gaseous NiHBr, name: bromohydridonickel | ωB97M-V//ωB97X-D3(BJ) | Br(4p) character of the hole left by vertical ionisation 92 % | Ni(3d) character of the hole left by vertical ionisation 7 % | rms radius of the orbital vacated by ionization without geometry relaxation 1.4 angstrom
gaseous MoO2Br2, name: dibromodioxomolybdenum | ωB97M-V//ωB97X-D3(BJ) | Br(4p) character of the hole left by vertical ionisation 95 % | O(2p) character of the hole left by vertical ionisation 5 % | rms radius of the orbital vacated by ionization without geometry relaxation 2.3 angstrom
gaseous InBr2, name: indium dibromide | ωB97M-V//ωB97X-D3(BJ) | Br(4p) character of the hole left by vertical ionisation 40 % | In(5s) character of the hole left by vertical ionisation 39 % | In(5p) character of the hole left by vertical ionisation 15 % | hole-orbital weight outside the occupied free-atom shells (vertical ionization) 5 % | rms radius of the orbital vacated by ionization without geometry relaxation 2.2 angstrom
gaseous NbOBr3, name: tribromooxoniobium | ωB97M-V//ωB97X-D3(BJ) | Br(4p) character of the hole left by vertical ionisation 100 % | rms radius of the orbital vacated by ionization without geometry relaxation 2.6 angstrom
gaseous NClBr2, name: dibromochloroamine | ωB97M-V//ωB97X-D3(BJ) | Br(4p) character of the hole left by vertical ionisation 42 % | N(2p) character of the hole left by vertical ionisation 34 % | Cl(3p) character of the hole left by vertical ionisation 16 % | N(2s) character of the hole left by vertical ionisation 7 % | rms radius of the orbital vacated by ionization without geometry relaxation 1.8 angstrom
gaseous GaBr3(C2H4), name: tribromo(ethylene)gallium | ωB97M-V//ωB97X-D3(BJ) | Br(4p) character of the hole left by vertical ionisation 99 % | rms radius of the orbital vacated by ionization without geometry relaxation 2.2 angstrom
gaseous MnBr2, name: manganese dibromide | ωB97M-V//ωB97X-D3(BJ) (remark: spin-contaminated) | Br(4p) character of the hole left by vertical ionisation 91 % | Mn(3d) character of the hole left by vertical ionisation 8 % | rms radius of the orbital vacated by ionization without geometry relaxation 2.5 angstrom
gaseous CF2BrCF2Br, name: 1,2-dibromotetrafluoroethane | ωB97M-V//ωB97X-D3(BJ) | Br(4p) character of the hole left by vertical ionisation 96 % | rms radius of the orbital vacated by ionization without geometry relaxation 2.6 angstrom
gaseous MoO2ClBr, name: bromochlorodioxomolybdenum | ωB97M-V//ωB97X-D3(BJ) | Br(4p) character of the hole left by vertical ionisation 89 % | O(2p) character of the hole left by vertical ionisation 10 % | rms radius of the orbital vacated by ionization without geometry relaxation 1.6 angstrom
gaseous YCl2Br, name: bromodichloroyttrium | ωB97M-V//ωB97X-D3(BJ) | Br(4p) character of the hole left by vertical ionisation 88 % | Cl(3p) character of the hole left by vertical ionisation 8 % | rms radius of the orbital vacated by ionization without geometry relaxation 1.7 angstrom
gaseous SiFCl2Br, name: bromodichlorofluorosilane | ωB97M-V//ωB97X-D3(BJ) | Br(4p) character of the hole left by vertical ionisation 77 % | Cl(3p) character of the hole left by vertical ionisation 22 % | rms radius of the orbital vacated by ionization without geometry relaxation 1.9 angstrom
gaseous C2F5Br, name: bromopentafluoroethane | ωB97M-V//ωB97X-D3(BJ) | Br(4p) character of the hole left by vertical ionisation 94 % | F(2p) character of the hole left by vertical ionisation 4 % | rms radius of the orbital vacated by ionization without geometry relaxation 1.3 angstrom
gaseous SiF2ClBr, name: bromochlorodifluorosilane | ωB97M-V//ωB97X-D3(BJ) | Br(4p) character of the hole left by vertical ionisation 81 % | Cl(3p) character of the hole left by vertical ionisation 17 % | rms radius of the orbital vacated by ionization without geometry relaxation 1.8 angstrom
gaseous PO2Br, name: bromodioxophosphorus | ωB97M-V//ωB97X-D3(BJ) | Br(4p) character of the hole left by vertical ionisation 60 % | O(2p) character of the hole left by vertical ionisation 40 % | rms radius of the orbital vacated by ionization without geometry relaxation 1.9 angstrom
gaseous InCl2Br, name: bromodichloroindium | ωB97M-V//ωB97X-D3(BJ) | Br(4p) character of the hole left by vertical ionisation 92 % | Cl(3p) character of the hole left by vertical ionisation 6 % | rms radius of the orbital vacated by ionization without geometry relaxation 1.6 angstrom
gaseous SnCl3Br, name: bromotrichlorotin | ωB97M-V//ωB97X-D3(BJ) | Br(4p) character of the hole left by vertical ionisation 90 % | Cl(3p) character of the hole left by vertical ionisation 9 % | rms radius of the orbital vacated by ionization without geometry relaxation 1.6 angstrom